Simulation summary

At the r2SCAN ΔSCF level, a hydroxyl's O at interstitial H (charge -1; with two electrons trapped on metals) in amorphous Ga-Zn oxide (Ga:Zn = 1:5) (remark: a learned potential made the glass; without the cell's charged background, about 0.2 eV higher per unit of positive charge; some sites may ionize in a larger cell; most sites include a lasting rearrangement of the glass; most sites are probably less stable than at charge +1) shows a mean O 1s core-level binding-energy shift over 30 sites (relative to the O mean in the defect-free film) of 1.11 eV, an O 1s binding energy minus its mean over O atoms in the defect-free film, lowest of 30 sites of 0.43 eV, a highest O 1s core-level shift among 30 sites, relative to the mean O 1s binding energy of the defect-free film of 1.95 eV, an O 1s core-level binding energy shift relative to the O average in the defect-free film, averaged over the 5 sites bonded to 1 Ga and 1 Zn of 1.07 eV, an O 1s core-level binding energy shift relative to the O average in the defect-free film, averaged over the 3 sites bonded to 1 Ga and 2 Zn of 1.44 eV and a mean O 1s core-level binding-energy shift over the 20 sites bonded to 3 Zn (relative to the O mean in the defect-free film) of 1.12 eV.

According to r2SCAN ΔSCF on HSE06 geometries, an O atom (bonded to 1 H at 0.98 Å, 1 Ga at 1.92 Å and 2 In at 2.23 to 2.47 Å; bonded to the added H; 5.8 Å into the amorphous InGaZnO4 from the interface) at C on O's site with added H (charge +7; 4.6 Å into the amorphous InGaZnO4 from the interface) in a stack of a-Al<sub>2</sub>O<sub>3</sub> on a-InGaZnO<sub>4</sub> (remark: atoms' shifts narrowly missed their lab check; one small model of the interface; includes a wider rearrangement of the stack; an unsure alignment; atoms move off their sites) has a ΔBE(O 1s) vs. the interior mean of defect-free amorphous InGaZnO<sub>4</sub> of 2.54 eV.

At the PBEsol ΔSCF on HSE06 geometries level, an O atom (bonded to 1 Si at 1.67 Å and 2 Hf at 2.11 to 2.30 Å; 5.2 Å from the defect's centre; 3.2 Å into the amorphous HfSiO4 from the interface) at an O vacancy (charge +2; 2.8 Å into the amorphous HfSiO4 from the interface) in a stack of HfSiO<sub>4</sub> on (001) silicon (remark: atoms' shifts narrowly missed their lab check; one small model of the interface; a final state kept from drawing electrons into an empty level) shows an O 1s core-level shift (CLS) referenced to the same atom in the defect-free cell of 1.51 eV, an initial-state component of the O 1s CLS vs. the same atom in the defect-free cell of 1.69 eV and a core-hole screening contribution to the O 1s shift with respect to the same atom in the absence of the defect of -0.18 eV.

At the LAK ΔSCF on r2SCAN geometries level, the O atom (of those within 4 Å) whose 1s level changes most at interstitial H (charge -1) in amorphous In-Ga oxide (In:Ga = 3:1) (remark: not checked against measurements; a learned potential made the glass; without the cell's charged background, about 0.2 eV higher per unit of positive charge; some sites may ionize in a larger cell; some sites aren't minima in HSE06; some sites include a lasting rearrangement of the glass; most sites probably have a lower form) shows a mean O 1s core-level binding-energy shift over the 8 sites bonded to 4 In (relative to the O mean in the defect-free film) of -0.63 eV and an O 1s core-level binding energy shift relative to the O average in the defect-free film, averaged over the 3 sites bonded to 1 In and 2 Ga of 0.20 eV.

At the HSE06 ΔSCF on r2SCAN geometries level, an O atom (of a hydroxyl; neighbours Zn at 2.05 Å (which has 4 O), In at 2.16 Å (5 O), In at 2.51 Å (6 O); H at 0.988 Å; 0.99 Å from the defect) at two interstitial H from a split H2 (charge 0; as one H on metal and a hydroxyl; the metals nearest to either H are Zn at 1.7 Å, Zn at 1.8 Å, Zn at 2.2 Å, In at 2.6 Å and In at 2.8 Å) in amorphous InGaZnO_x (In/Ga/Zn molar ratio 2/1/3) (remark: a learned potential made the glass) shows an O 1s core-level shift (CLS) from the mean O binding energy in the pristine film of 1.54 eV.

According to r2SCAN ΔSCF on HSE06 geometries, an O atom (bonded to 1 Si at 1.60 Å and 2 Hf at 2.24 to 2.27 Å; 3.6 Å from the defect's centre; at the interface) at interstitial H (charge +1; 3.3 Å into the amorphous SiO2 from the interface) in a stack of m-HfO<sub>2</sub>(001)/a-SiO<sub>2</sub> heterostructure (remark: atoms' shifts narrowly missed their lab check; one small model of the interface) has an O 1s core-level shift (CLS) referenced to the same atom in the defect-free cell of 0.83 eV.

At the PBEsol ΔSCF on r2SCAN geometries level, a pair made of a substitutional silicon impurity at the yttrium site and a substitutional silicon impurity at the yttrium site in cubic O<sub>3</sub>Y<sub>2</sub> in Ia-3 (charge +2, on the Y site with 6 O at 2.25 to 2.33 Å, atom: O with 1 Si at 1.66 Å and 2 Y at 2.30 to 2.32 Å, 1.7 Å from the defect) (remark: such values missed their lab check) shows an O 1s XPS chemical shift relative to the defect-free host of 1.10 eV.

At the r2SCAN ΔSCF on r2SCAN+rVV10 geometries level, an O atom (in CO; bonded to C) of reacted CO (inserted into a surface Ge-Si bond) on Si<sub>0.5</sub>Ge<sub>0.5</sub>(100) surface with OH bound to the Si atom and H to the Ge atom of each dimer, on alternating sides of the row (coverage 0.82 per nm²) (remark: not checked against measurements; one random arrangement of the alloy; other products may be lower; less sure, as electrons probably drifted into a level that the hole pulls down) shows an O 1s binding energy shift relative to O bonded to C in gas-phase CO of -7.26 eV and a final-state relaxation contribution to the O 1s chemical shift from oxygen bonded to carbon in the free CO molecule of -4.89 eV.

According to r2SCAN ΔSCF on r2SCAN+rVV10 geometries, an O atom (in C8H24N4O3Ta; bonded to C, O and Ta) of the adsorbed product of the step O-Ta(NMe2)4* + O3 → O-Ta(NMe2)3(NMeCH2-OOOH)* (earlier: Ta(NMe2)5 binds at O-H and loses NMe2 as HNMe2) on α-cristobalite SiO<sub>2</sub>(101) slab with single (Q3) silanols at a coverage of 4.9 nm⁻² (coverage 0.61 per nm²) (remark: not checked against measurements; the product may have lower forms; less sure, as electrons probably drifted into a level that the hole pulls down) has a BE(O 1s) − BE(O 1s, O bonded to O in O<sub>3</sub> gas) of -2.97 eV and a core-hole relaxation part of ΔE<sub>B</sub>(O 1s) w.r.t. O bound to a neighbouring O in gas-phase O<sub>3</sub> of -2.30 eV.

According to r2SCAN ΔSCF on r2SCAN+rVV10 geometries, an O atom (bonded to S, and to Hf of the surface; one of 2 alike) of intact adsorbed SO2 on hydroxylated (-111) surface of monoclinic HfO<sub>2</sub> with 2.3 terminal and 2.3 bridging OH groups per nm² (coverage 0.76 per nm²) (remark: not checked against measurements) has an O 1s binding energy shift relative to O bonded to S in gas-phase SO<sub>2</sub> of -3.10 eV, an O 1s BE shift, initial-state part (reference: O bonded to S in gas-phase SO<sub>2</sub>) of -1.20 eV and a final-state relaxation contribution to the O 1s chemical shift from oxygen bonded to sulfur in the free SO<sub>2</sub> molecule of -1.90 eV.

At the PBEsol ΔSCF on r2SCAN+rVV10 geometries level, an O atom (bonded to S) of intact adsorbed MeSO3H on bare, unpassivated (100) TiN (coverage 0.86 per nm²) (remark: not checked against measurements; at best metastable, as a reacted form is lower; the hole is probably overscreened in this small cell; a charge-transfer final state, so the main line may lie higher) shows a core-level O 1s binding-energy shift (relative to O bonded to S in gaseous MeSO3H, 1.43 Å from its heavy neighbour, after adding the adsorbate-free surface's work function) of -1.77 eV.

At the r2SCAN ΔSCF on HSE06 geometries level, an O atom (bonded to 1 H at 0.97 Å and 3 Zr at 2.17 to 2.66 Å; bonded to the added H; 2.0 Å into the amorphous ZrO2 from the interface) at interstitial H (charge +1; 2.4 Å into the amorphous ZrO2 from the interface) in a stack of a-ZrO<sub>2</sub> on a-Al<sub>2</sub>O<sub>3</sub> (remark: atoms' shifts narrowly missed their lab check; one small model of the interface) shows an O 1s core-level shift (CLS) referenced to the same atom in the defect-free cell of 2.00 eV.

At the HSE06 ΔSCF on r2SCAN geometries level, Sr on Zr's site next to a vacancy of O in monoclinic ZrO2 in P21/c (charge -2, on the O site with 3 Zr at 2.05 to 2.16 Å, atom: O with 2 Zr at 1.96 to 2.06 Å and 1 Sr at 2.30 Å, 2.3 Å from the defect) (remark: such values missed their lab check) shows an O 1s BE shift referenced to the same crystallographic site in the pristine host of -0.95 eV and an O 1s core-level shift with respect to the site-averaged pristine bulk value of -1.20 eV.

According to PBEsol ΔSCF on HSE06 geometries, an O atom (bonded to 3 Zn at 1.98 to 2.08 Å and 1 In at 2.15 Å; 2.9 Å from the defect's centre; 5.7 Å into the amorphous InGaZn4O7 from the interface) at an O vacancy (charge 0; 5.5 Å into the amorphous InGaZn4O7 from the interface) in a stack of a-HfO<sub>2</sub> on a-InGaZn<sub>4</sub>O<sub>7</sub> (remark: atoms' shifts narrowly missed their lab check; one small model of the interface) has a ΔBE(O 1s) vs. the interior mean of defect-free amorphous InGaZn<sub>4</sub>O<sub>7</sub> of -0.22 eV, an initial-state contribution to the O 1s core-level shift relative to the mean line position inside defect-free amorphous InGaZn<sub>4</sub>O<sub>7</sub> of 0.01 eV and a final-state shift ΔE<sub>FS</sub>(O 1s) vs. the mean line inside a-InGaZn<sub>4</sub>O<sub>7</sub> without the defect of -0.23 eV.

At the PBEsol ΔSCF on r2SCAN+rVV10 geometries level, an O atom (bonded to C, and to 2 La of the surface) of intact adsorbed HCOOH on bare hexagonal La2O3(0001) (coverage 0.83 per nm²) (remark: its lab check passed, but had no case like this; the substrate's O line converged slowly; at best metastable, as a reacted form is lower; a bond of the surface opens; a little less sure, as it converged slowly) shows an E<sub>B</sub>(O 1s) − E<sub>B</sub>(substrate O 1s) of 1.85 eV.

At the r2SCAN ΔSCF on HSE06 geometries level, an O atom (bonded to 2 Ga at 1.85 Å and 1 Zn at 1.92 Å; 2.8 Å from the defect's centre; 1.4 Å into the amorphous InGa3Zn2O8 from the interface) at interstitial O (charge -2; 0.8 Å into the amorphous InGa3Zn2O8 from the interface) in a stack of a-Al<sub>2</sub>O<sub>3</sub> on a-InGa<sub>3</sub>Zn<sub>2</sub>O<sub>8</sub> (remark: atoms' shifts narrowly missed their lab check; one small model of the interface; includes a wider rearrangement of the stack; atoms move off their sites) shows a ΔBE(O 1s) vs. the interior mean of defect-free amorphous InGa<sub>3</sub>Zn<sub>2</sub>O<sub>8</sub> of -0.96 eV.

According to r2SCAN ΔSCF, an O atom (neighbours Ga at 1.82 Å (which has 4 O), Ga at 1.84 Å (4 O), In at 2.24 Å (6 O); 1.98 Å from the defect) at an O vacancy (charge +2; the missing O was bonded to 1 In and 2 Ga; nearest metals Ga at 2.2 Å, Ga at 2.3 Å, In at 2.5 Å, Ga at 2.8 Å and Ga at 3.6 Å) in non-crystalline In-Ga oxide of metal composition In:Ga = 1:1 (remark: not checked against measurements; a learned potential made the glass; without the cell's charged background, about 0.2 eV higher per unit of positive charge) has an O 1s core-level shift (CLS) from the mean O binding energy in the pristine film of 1.23 eV.

At the r2SCAN ΔSCF level, an O atom (neighbours In at 2.14 Å (which has 5 O), In at 2.14 Å (6 O), In at 2.23 Å (6 O), In at 2.30 Å (6 O)) in non-crystalline In-Zn oxide of metal composition In:Zn = 5:1 (defect-free, quenched sample 6) (remark: not checked against measurements; a learned potential made the glass) shows an O 1s core-level shift (CLS) from the mean O binding energy in the pristine film of -0.08 eV.

At the HSE06 ΔSCF level, an O atom (bonded to 1 Zn at 1.91 Å and 2 In at 2.04 to 2.14 Å; 5.2 Å from the defect's centre; 5.3 Å into the amorphous InGaZnO4 from the interface) at a Ga vacancy with added 2 H (charge +2; spin moment 1 μB; 2.3 Å into the amorphous InGaZnO4 from the interface) in a stack of amorphous HfO2 on amorphous InGaZnO4 (remark: atoms' shifts narrowly missed their lab check; one small model of the interface; the mean of any spin-split line; includes a wider rearrangement of the stack; atoms move off their sites) shows a ΔBE(O 1s) vs. the interior mean of defect-free amorphous InGaZnO<sub>4</sub> of -0.53 eV.

At the RPBE ΔSCF on r2SCAN+rVV10 geometries level, an O atom (in C4H10O2P; bonded to P, and to W of the surface; accepting an H bond from O) of reacted BuPO3H2 (split into C4H10O2P (on W) and OH (on W)) on bare (110)-oriented tungsten surface (coverage 0.67 per nm²) (remark: not checked against measurements; other products may be lower) shows a core-level O 1s binding-energy shift (relative to O bonded to P in gaseous BuPO3H2, after adding the adsorbate-free surface's work function) of -1.00 eV.

At the PBEsol ΔSCF on r2SCAN geometries level, a pair made of a substitutional fluorine impurity at the oxygen site and an oxygen vacancy in wurtzite BeO in P6<sub>3</sub>mc (charge -1, atom: O with 3 Be at 1.57 to 1.58 Å, 2.6 Å from the defect) (remark: such values missed their lab check) shows an O 1s XPS chemical shift relative to the defect-free host of -1.67 eV.

According to LAK ΔSCF on r2SCAN geometries, an O atom (bonded to 1 Hf at 2.06 Å, 2 Zr at 2.20 to 2.21 Å and 1 La at 2.59 Å; bonded to the added La; 3.7 Å into the orthorhombic Hf0.5Zr0.5O2 from the electrode's outer plane that the polarization points towards) at La on Hf's site (2.4 Å into the orthorhombic Hf0.5Zr0.5O2 from the electrode's outer plane that the polarization points towards) in a stack of orthorhombic Hf<sub>0.5</sub>Zr<sub>0.5</sub>O<sub>2</sub> sandwiched between W(001) electrodes (remark: atoms' shifts narrowly missed their lab check; one small model of the interface) has an O 1s core-level shift (CLS) referenced to the same atom in the defect-free cell of -0.21 eV.

At the HSE06 ΔSCF on r2SCAN geometries level, an O atom (neighbours Zn at 1.94 Å (which has 4 O), Zn at 2.04 Å (4 O), In at 2.17 Å (6 O), In at 2.45 Å (4 O); 3.85 Å from the defect) at an O vacancy (charge 0; the missing O was bonded to 1 In and 2 Zn; nearest metals Zn at 1.7 Å, In at 1.8 Å, Zn at 2.3 Å, Zn at 3.4 Å and Zn at 3.5 Å) in amorphous In-Zn oxide (In:Zn = 1:1) (remark: not checked against measurements; a learned potential made the glass; the structure isn't a minimum in HSE06) shows an O 1s core-level shift (CLS) from the mean O binding energy in the pristine film of -0.47 eV.

According to PBEsol ΔSCF on r2SCAN geometries, a pair made of antisite boron on the nitrogen sublattice and a substitutional oxygen impurity at the nitrogen site in hexagonal BN (at the measured lattice, charge +1, atom: O with 3 B at 1.46 to 1.52 Å, part of the defect) (remark: such values missed their lab check) has an O 1s core-level shift with respect to O_N in the +1 charge state of -0.39 eV.